First-principles data

Calculations on a zirconium atom occupying a hafnium lattice site in AgPd₂Hf (P4/mmm) (site fraction 1/8) with rev-vdW-DF2 (remark: doubtful: it includes the strain energy of another functional's geometry) yield an energy of substitution of 0.25 eV.

Calculations on Cr substituting for Ru in Ba3ZrRu2O9 (P63/mmc) (1 in 4) with r²SCAN yield a spin polarization near the Fermi level of -3.75 % and a maximum spin magnetic moment on a single atom of 2.255 μB.

With r²SCAN, we obtain for a (11-20) slab of Mo₂CSi (P-6m2) (8.9 Å slab) an E_surf of 2.49 J/m2.

With HSE, we obtain for P substituting for Se in Cu3NbS3Se (R3m) (1 in 4) a calculated maximum gap around the Fermi energy of 2.224 eV and a calculated gap between the highest occupied and lowest unoccupied levels of 0.000 eV.

Calculations on a zirconium atom occupying a scandium lattice site in Ga₃RhSc₃Si₂ (P31m) (site fraction 1/9) with SOGGA (remark: doubtful: it includes the strain energy of another functional's geometry) yield an energy of substitution of 0.20 eV.

With HSE, we obtain for a tellurium atom occupying an arsenic lattice site in Al₄P₂AsSb (Amm2) (site fraction 1/6) a calculated maximum gap around the Fermi energy of 0.887 eV and a calculated gap between the highest occupied and lowest unoccupied levels of 0.000 eV.

With r²SCAN, we obtain for Ca2Ir2Ni (Immm) a cell length a of 4.377 Å, a b-axis length of 4.985 Å, a unit-cell edge length c of 9.052 Å, a density of 8.799 g cm⁻³, a mean nearest-neighbour distance of 2.706 Å and a smallest interatomic separation of 2.456 Å.

Calculations on a gold atom occupying a zinc lattice site in AlZnCa (C2/m) (site fraction 1/12) with LDA yield a DOS within ~0.4 eV of EF of 0.485 states/eV per atom.

With LDA, we obtain for Al₅Cu₂Ru₃ (P2/m) (remark: doubtful: it includes the strain energy of another functional's geometry) a formation enthalpy of -0.56 eV/atom.

Calculations on a neutral titanium-on-germanium antisite (next to 2 Ge and 8 Mo) in Mo₈Ti₂Ge₃Si₃ (P1) (32-atom supercell, referenced to the pure elements) with GGA-PBEsol (remark: doubtful: it relaxed to a cell whose proportions differ from the given one's by over 8%) yield a defect formation enthalpy ΔHf of 0.92 eV.

With r²SCAN, we obtain for a neutral chromium-on-titanium antisite in Ir₆CrTi (P4/mmm) (32-atom supercell) a DOS within ~0.4 eV of EF of 0.731 states/eV per atom, a spin polarization near the Fermi level of 28.73 %, a total spin magnetic moment of the cell of 6.025 μB and a maximum spin magnetic moment on a single atom of 2.356 μB.

Calculations on HfTl₂Se₃ (P2₁/m) with EV93 yield a calculated E_gap of 0.93 eV.

Calculations on a (010) slab of Au₂CsP (Cmcm) (14.4 Å slab) with r²SCAN yield an electron affinity (EA) of 2.01 eV.

Calculations on a neutral calcium self-interstitial in Al₄Ga₃AgCa₂ (P-4m2) (30-atom supercell) with optB88-vdW yield a DOS within ~0.4 eV of EF of 0.306 states/eV per atom.

Calculations on a (001) slab of Zr₈Sc (I4/mmm) (4.4 Å slab) with HSE (remark: doubtful) yield a DOS within ~0.2 eV of EF of 1.117 states/eV per atom.

With r²SCAN+rVV10, we obtain for a (100) slab of NiMgP (P4/nmm) (5.6 Å slab) an E_surf of 1.38 J/m2.